With r2SCAN-D4//ωB97X-D3(BJ), we obtain for the gas-phase dissociative electron attachment e⁻ + GaMeEt → GaEt + CH3⁻ (remark: not checked against measurements) a minimum energy thermochemically required for the reaction at 0 K of 1.62 eV.
Calculations on the surface reaction CH3C(O)CHC(CH2)O_ads → CH3CCHC(CH2)O_ads + O_ads on NiSi(111), Ni/Si termination with harmonic transition-state theory on rev-vdW-DF2 (remark: this method missed its lab check on barriers; the barrier may be far too high, as the path may not begin at the reactant's lowest pose) yield a decadic logarithm of the forward rate coefficient in s⁻¹ at 200 °C of 5.6, a decadic logarithm of the forward rate coefficient in s⁻¹ at 300 °C of 7.0, a decadic logarithm of the forward rate coefficient in s⁻¹ at 400 °C of 7.9 and a log10 of the site-normalized backward rate constant in s⁻¹ at unit coverages, 300 °C of 0.5.
Calculations on the etch step F2(g) → F (on a further Si and a further Si) + F (on a further Si), with the surface's Si-Si parted (the first reaction of F2 near the Si-O back bond of (*O)2(*SiF)SiF; O inserted in two of its back bonds) on Si(100)-2×1 with the dangling bond of every dimer atom saturated by one F (simulation cell of 1.18 nm²) with HSE06-D3(BJ)//r2SCAN+rVV10 (remark: not checked against measurements) yield a pre-reaction adsorption energy (negative = favorable) of -0.05 eV and an energy of the product state with respect to the non-interacting reactants of -5.68 eV.
With HSE06-D3//r2SCAN+rVV10, we obtain for PhSH adsorbed on hydroxylated monoclinic HfO2(-111), with 2.3 terminal OH and 2.3 bridging OH per nm² (coverage 0.76 × 10¹⁴ cm⁻², molecular state) (remark: not checked against measurements) an electronic adsorption energy ΔE_ads, exothermic negative of -1.50 eV.
Calculations on an O atom (bonded to 1 In and 3 Zn; 2.81 Å from the defect) (the higher in coupling of 2 such) at an O vacancy holding one H (charge -1; as H on metal; the missing O was bonded to 1 In and 3 Zn; nearest metals Zn at 1.8 Å, Zn at 2.2 Å, In at 2.3 Å, Zn at 2.5 Å and Zn at 3.1 Å) in amorphous indium zinc oxide with an atomic In:Zn ratio of 1:5 with LAK on r2SCAN geometries (remark: such values missed their lab check; a learned potential made the glass; it may ionize in a larger cell; metals trap two of the electrons, and in HSE06 such forms are almost never as stable as charge +1) yield a C_Q(¹⁷O) of -1.41 MHz.
With transition-state theory on RPBE with PBEsol's prefactor, we obtain for an isolated Cu adatom at an Ru-alloyed B-type step edge on Cu(111) (Ru in alternate edge sites) (remark: the same calculation in r2SCAN+rVV10 missed its lab check on barriers; the added element's arrangement is assumed) a step-edge diffusion hop rate per path along the lower side of the step at 25 °C of 1.6e+07 s⁻¹, a step-edge diffusion hop rate per path along the lower side of the step at 100 °C of 1.8e+08 s⁻¹, a step-edge diffusion hop rate per path along the lower side of the step at 250 °C of 2.7e+09 s⁻¹ and a step-edge diffusion hop rate per path along the lower side of the step at 400 °C of 1.3e+10 s⁻¹.
Calculations on the gas-phase reaction cyclo[C(CH(CH3)2)CH2CH2CH(CH3)CH2CH] → cyclo[C(CHCH3)CH2CH2CH(CH3)CH2CH] + CH3 with a collision-limit estimate on CCSD(T)//PBE0-D3(BJ) with Lindemann falloff (remark: not checked against measurements) yield a log10 of the upper limit to the rate constant in s⁻¹ at 300 °C in 100 Pa of N2 of -9.0.
With rev-vdW-DF2, we obtain for the reaction Ti(CH3)2Cp2(g) + 3 Al(CH3)3(g) → Al3Ti(s) + 21/5 CpH(g) + 89/10 H2(g) (remark: this method missed its lab check, putting depositions too far uphill) a ZPE-uncorrected reaction energy (electronic energies only) of 6.11 eV, a reaction free energy at 200 °C with each gas at 1 bar of 0.42 eV, a reaction free energy at 300 °C with each gas at 1 bar of -0.47 eV and a reaction free energy at 400 °C with each gas at 1 bar of -1.36 eV.
Calculations on the gas-phase reaction TiCl3(iPr-amd) → TiCl3 + iPr-amd (iPr-amd: N,N'-diisopropylacetamidinato) with a collision-limit estimate on r2SCAN-D4//PBE0-D3(BJ) (remark: not checked against measurements) yield a common logarithm of an upper bound on the high-pressure-limit rate constant in s⁻¹ at 200 °C of -18.1, a common logarithm of an upper bound on the high-pressure-limit rate constant in s⁻¹ at 300 °C of -11.4 and a common logarithm of an upper bound on the high-pressure-limit rate constant in s⁻¹ at 400 °C of -6.8.
Calculations on gaseous SiH2(OMe2)⁺ (doublet, cation of: (dimethyl ether)dihydridosilicon) with ωB97X-D3(BJ) yield a zero-point energy E_ZP of 2.693 eV.
Calculations on the reaction [C5H7O2]* + MoCl5 → Cl* + [C5H7O2]MoCl4* at a full inhibitor layer of acetylacetone (enol) (bound by Hacac + OH* → C5H7O2* + H2O; 3.6 per nm²), less one molecule per cell, on a-Al2O3 (7.2 OH/nm²) (10 Pa gas pressure, 1.11 nm² cell) with transition-state theory on r2SCAN+rVV10 (remark: not checked against measurements; an unconfirmed saddle; one patch of a glass that a learned potential made; the product can fall back, so it assumes a further step that takes 1 s; the slab has a lower form; with estimated vibrations) yield a log10 of the net turnover frequency in s⁻¹ at 250 °C, neglecting competing reactions of -16.0, a log10 of the net turnover frequency in s⁻¹ at 400 °C, neglecting competing reactions of -15.9 and a log10 of the net turnover frequency in s⁻¹ at 550 °C, neglecting competing reactions of -15.8.
Calculations on an O atom (bonded to 3 Ga; 3.43 Å from the defect) at an O vacancy (charge 0; the missing O was bonded to 1 In and 3 Ga; nearest metals In at 1.8 Å, Ga at 2.0 Å, Ga at 2.3 Å, Ga at 2.3 Å and Zn at 3.5 Å) in amorphous indium gallium zinc oxide with an atomic ratio of In:Ga:Zn = 2:3:1 with r²SCAN (remark: not checked against measurements; a learned potential made the glass; with the core hole its sign may differ) yield an initial-state contribution to the O 1s binding energy shift from the average over O atoms in the defect-free film of 0.58 eV and an initial-state O 1s core-level binding energy shift relative to the same atom in the defect-free structure of 0.10 eV.
Calculations on the CHCCH* + O* → CHCC* + OH* step on the (321) surface of Mo with rev-vdW-DF2 (remark: not checked against measurements) yield a ΔE_r (each adsorbed species calculated separately) of 0.29 eV.
With r²SCAN, we obtain for an O atom (bonded to 1 Ga and 3 Zn; 3.00 Å from the defect) at interstitial H (charge -1; as a hydroxyl; nearest metals Zn at 2.5 Å, In at 2.6 Å, Zn at 2.6 Å, Zn at 2.9 Å and Zn at 3.0 Å) in amorphous indium gallium zinc oxide with an atomic ratio of In:Ga:Zn = 1:1:2 (remark: not checked against measurements; a learned potential made the glass; it may ionize in a larger cell; metals trap two of the electrons, and in HSE06 such forms are almost never as stable as charge +1; includes a lasting rearrangement of the glass; without the cell's charged background, about 0.2 eV higher per unit of positive charge; with the core hole its sign may differ) an initial-state contribution to the O 1s binding energy shift from the average over O atoms in the defect-free film of -0.08 eV and an initial-state O 1s core-level binding energy shift relative to the same atom in the defect-free structure of 0.09 eV.
With B3LYP-D4/C-PCM with no outer waters, we obtain for aqueous C4H2O4²⁻ (singlet; ligand, in any protonation state: maleate) a ZPVE of 148.7 kJ mol⁻¹.
With r²SCAN, we obtain for intermetallic Nb5Ga3 (space group I4/mcm, no. 140) (at the r2SCAN equilibrium geometry) a ballistic conductance per unit area across the (001) plane of 0.441 ×10¹⁵ S/m², a ballistic conductance per unit area across the (100) plane of 0.254 ×10¹⁵ S/m², a ballistic conductance per unit area across the (110) plane of 0.255 ×10¹⁵ S/m², a ballistic conductance per unit area across the (101) plane of 0.426 ×10¹⁵ S/m² and a ballistic conductance per unit area across the (111) plane of 0.411 ×10¹⁵ S/m².
With ωB97M-V without VV10//ωB97X-D3(BJ), we obtain for gaseous RuF2 (name: ruthenium difluoride) a permanent dipole moment of 0.00 D.
Calculations on Mn substituting for Ni at the Σ3 (111)[1-10] symmetric tilt grain boundary in NiAl with the CsCl structure (most stable solute configuration, Γ = 1/0.57 atoms/nm²) with r²SCAN yield a distance from the Mn solute to the nearest Al atom of 2.55 Å, a distance from the Mn solute to the nearest Ni atom of 2.67 Å, a Bader charge of solute Mn of -0.29 e, a magnetic moment of the Mn solute (Hirshfeld) of 3.20 Bohr magnetons and a volume of the Voronoi polyhedron around the Mn solute of 12.4 Å^3.
Calculations on Fe_Zr in m-zirconia (ground-state configuration in each charge state) with HSE06 (remark: the supercell may bias an open shell's anisotropy; not checked against measurements) yield a hydrostatic strain-induced shift in formation energy for charge state q = -1 at ΔV/V = -1.5%, with E_F at the valence band maximum of -36 meV, a hydrostatic strain-induced shift in formation energy for charge state q = -1 at ΔV/V = +1.5%, with E_F at the valence band maximum of 50 meV, an E_form(ε_biax = -2%) − E_form(ε_biax = 0), (001) plane, q = -1, E_F = E_V of -62 meV, an E_form(ε_biax = +2%) − E_form(ε_biax = 0), (001) plane, q = -1, E_F = E_V of 62 meV, a ΔE_f (q = -1, E_F = E_VBM) at -1% strain under uniaxial stress along [100] of 20 meV and a ΔE_f (q = -1, E_F = E_VBM) at +1% strain under uniaxial stress along [100] of -17 meV.
With ωB97M-V//ωB97X-D3(BJ), we obtain for the gas-phase dissociative electron attachment e⁻ + MoO2EtCl → MoO2Cl + C2H5⁻ (remark: not checked against measurements) a minimum energy thermochemically required for the reaction at 0 K of 3.03 eV.
Calculations on the reaction [C4H9S]* + MoCl5 → Cl* + [C4H9S]MoCl4 at a full inhibitor layer of butanethiol (bound by BuSH + OH* → C4H9S* + H2O; 5.6 per nm²) on Cu2O(100) with 5.6 bridging OH/nm² (model of native copper oxide) (10 Pa gas pressure, 1.43 nm² cell) with transition-state theory on HSE06-D3(BJ)//r2SCAN+rVV10 (remark: not checked against measurements; a higher saddle may lie on the way; a surface atom is drawn up, over an unknown barrier; from a constrained structure, not a true saddle; includes a rearrangement of the surface; its electronic state is in doubt; other bonds change too; the adsorbed precursor is ionized, so this holds only at about one per cell; the top may be a constrained point on the way into the layer; with estimated vibrations) yield a log10 of the net turnover frequency in s⁻¹ at 250 °C, neglecting competing reactions of -18.1, a log10 of the net turnover frequency in s⁻¹ at 400 °C, neglecting competing reactions of -14.0 and a log10 of the net turnover frequency in s⁻¹ at 550 °C, neglecting competing reactions of -11.3.
Calculations on migration of atomic hydrogen out toward the stepped (211) face of iridium (the most weakly bound atom of an adsorbed layer of 9.6 H atoms/nm² (7 per cell), with the others left on the surface, from its most stable site up to 2.15 Å deep to that on the surface, no tunneling) with RPBE + harmonic transition-state theory on rescaled rev-vdW-DF2 geometries and vibrations (remark: not checked against measurements) yield a log₁₀[k(200 °C)/s⁻¹] of 12.3, a log₁₀[k(300 °C)/s⁻¹] of 12.5 and a log₁₀[k(400 °C)/s⁻¹] of 12.6.
Calculations on the oxygen vacancy near the interface between nitrided SiO2 and the polar faces of 4H-SiC (0.6 Å into the amorphous SiO2 from interface 2, the C face, (000-1), of 4H-SiC against nitrided SiO2, at a site bonded to 1 C + 1 Si) with TASK (remark: one site in one model; shallow levels aren't counted) yield an equilibrium defect charge for any Fermi-level position in the band gap of 4H-SiC of 0.00 e.
Calculations on Ag in place of one Si atom 1.5 Å below the Si-terminated IrSi(011) surface (axes b < a < c) with rev-vdW-DF2 (remark: this method missed its lab check on pure metals; metastable, as the impurity lies lower away from the site) yield a reaction energy ΔE for host + Ag(s) → Ag-substituted host + Si(s) of 3.35 eV.